Computed values

At the VASP (PBEsol, Makov-Payne) level, Ta–VO–La complex (threefold O site) in HfO2 at Δμ(O) = −2.5 eV (remark: Fermi level 2 eV below the conduction edge) shows a formation energy of 2.48 eV.